{"compound": "hexagonal PdTiGe", "space_group": "P-62m", "system": "+1.2% biaxial strain in the (0001) plane", "method": "r²SCAN-L", "DOS near EF (about ±0.2 eV) [states/eV per atom]": 0.422, "energy relative to the unstrained structure [meV per atom]": 3.304, "mean in-plane stress (negative in compression) [GPa]": 2.022}